Formula, Space group, Method, G-modulus [GPa], Young's modulus E [GPa]
CsCu7Sn8, P-3m1, LDA, 26, 69
LaTi3VN5, Pmmn, PBEsol, 126, 322
La6CrO12, R-3, r2SCAN, 49, 131
W2Pt5Cu2, I4/mmm, r2SCAN, 105, 278